Q: What does r2SCAN on PBEsol geometries give for amorphous Ta60Al15N25 (melt-quenched) (remark: a learned potential made the glass)?
A: The DOS at EF is 0.43 states/(eV atom).

Q: What does optB88-vdW//rev-vdW-DF2 give for CH3CH(CH3)OH* dissociation to CH3CH(CH2)OH* and H* on the Rh(111) surface at a Cp precoverage of 1.9 nm⁻² (cell cross-section 1.57 nm^2) (remark: the same calculation in rev-vdW-DF2 missed its lab check on clean surfaces' barriers; the clean surface's cell may differ in width)?
A: The transition-state energy relative to that on the clean surface, both referenced to the gas phase is 0.13 eV.